DFT results

Crystal & Space group & Theory & Result & measured \\
\hline
tetragonal Fe$_{7}$Ir & I4/mmm & r²SCAN & mean Bader basin volume (Fe) 11.3 Å³; mean Bader basin volume (Ir) 18.7 Å³ & - \\
cubic Ca$_{6}$Mg$_{2}$P & Fm$\bar{3}$m & r²SCAN & formation energy -0.34 eV per atom & - \\
orthorhombic Sc$_{4}$In$_{3}$Ge & Pmm2 & r²SCAN & volume 22.9 Å³ per atom & - \\
monoclinic CoNi & Cm & r²SCAN & net magnetic moment 1.29 μB per atom & CoNi (Fm-3m): saturation moment per atom = 1.2 μB (extrapolated to 0 K and infinite field, magnetic induction) \\
tetragonal Ni$_{6}$RhZn & P4/mmm & r²SCAN & mean interband ε2 from 800 to 2500 nm 55 & - \\
SrCu5Ga7 & Imm2 & r²SCAN & interband ε2 (0.5 eV) 90; interband ε2 (0.75 eV) 55; interband ε2 (1 eV) 54; interband ε2 (1.25 eV) 48; interband ε2 (1.5 eV) 45; interband ε2 (2 eV) 31 & - \\
Sr3CaPa2P6 & C2/m & HSE & theoretical band gap 1.47 eV & - \\
orthorhombic K$_{2}$BaCaSb$_{2}$ & Pmc2$_{1}$ & r²SCAN + SOC & valence spin splitting 84 meV; valence spin splitting coefficient α 0.95 eV Å; conduction spin splitting 0.00 meV; conduction spin splitting coefficient α 0.07 eV Å & - \\